Simulation summary

Formula & Space group & Theory & Remark & Formation energy from the elements [eV atom⁻¹] & measured \\
\hline
Ca4Mg & I4/m, no. 87 & TM & - & -0.01 & - \\
Hg2Ge2N3As & C2, no. 5 & LDA & - & 0.05 & - \\
InAlS3 & R3c, no. 161 & PET-OMat-S (machine-learned potential) & - & -0.74 & - \\
Hf2AuAg3 & P4mm, no. 99 & GGA-PBEsol & - & -0.21 & - \\
In2Ga3N2As3 & Imm2, no. 44 & MACE-MPA-0 (machine-learned potential) & doubtful: it relaxed to a cell whose proportions differ from the given one's by over 8% & -0.09 & - \\
Ti2VC3 & Immm & PET-OMat-S (machine-learned potential) & - & -0.75 & - \\
Sb2S3 & P21/m & HSE & - & -0.20 & Sb2S3 (amorphous, orange): formation enthalpy -147.3 kJ/mol (298 K) \\
VMoIrAu & Pmmm & LDA & - & -0.10 & - \\
W2Nb2CN3 & Amm2, no. 38 & optB88-vdW & doubtful: it includes the strain energy of another functional's geometry & -0.83 & - \\
Sc3O & P6_322, no. 182 & LDA & doubtful: it includes the strain energy of another functional's geometry & -1.65 & - \\
K2AgRhH6 & P-3m1 & HSE & - & -0.33 & - \\
GeSeSO8 & Cm & PBEsol+D3(BJ) & - & -1.06 & - \\
LuRhH6 & R-3m, no. 166 & PET-OMAD-S (machine-learned potential) & - & -0.21 & - \\
Co3NiRu4 & Im-3m, no. 229 & MACE-MPA-0 (machine-learned potential) & - & 0.32 & - \\
RbCsS & F-43m, no. 216 & LDA & - & -1.32 & - \\
ScSb2S4Br & C2/m, no. 12 & r²SCAN & - & -1.00 & - \\
Ba2CaTaS6 & C2/m, no. 12 & GGA-PBEsol & - & -1.59 & - \\
MgSnSe2 & P3m1, no. 156 & SevenNet-l3i5 (machine-learned potential) & - & -0.75 & - \\
FrKI2 & R-3m, no. 166 & GGA-PBEsol & - & -1.61 & - \\
Cd3Sn3S4Se2 & P3m1, no. 156 & GGA-PBEsol & - & -0.49 & - \\
HfCuNi3Zn & R3m, no. 160 & PET-OMat-S (machine-learned potential) & - & -0.36 & - \\
CdIn2SnAs4 & I-42m, no. 121 & HSE & - & -0.28 & - \\
BeZnGeSiAs4 & I-4, no. 82 & WC & doubtful: it includes the strain energy of another functional's geometry & -0.16 & - \\
Ag2CuIn & Pmm2, no. 25 & SCAN+rVV10 & doubtful: it relaxed to a cell whose proportions differ from the given one's by over 8% & 0.03 & - \\
NiZnAl & Pmmm & GGA-PBEsol & - & -0.31 & - \\
InGa3Al2P2As4 & P1, no. 1 & r²SCAN & - & -0.51 & - \\
Na2CdGeTe2Se2 & C2, no. 5 & PET-OMAD-S (machine-learned potential) & - & -0.53 & - \\
Mg5OTe4 & I-4m2, no. 119 & LDA & doubtful: it includes the strain energy of another functional's geometry & -1.12 & - \\
In4S4TeSe & C2/m, no. 12 & HSE & - & -0.49 & - \\
InGa2Al & Pmmm, no. 47 & SevenNet-l3i5 (machine-learned potential) & doubtful: it relaxed to a cell whose proportions differ from the given one's by over 8% & 0.02 & - \\
Ge3Si5 & P-43m & GGA-PBEsol & - & 0.01 & - \\
Zr2RuCo3 & R-3m, no. 166 & r²SCAN & doubtful: the cells may be in different spin or electronic states, so their differences needn't come from the stated change & -0.21 & - \\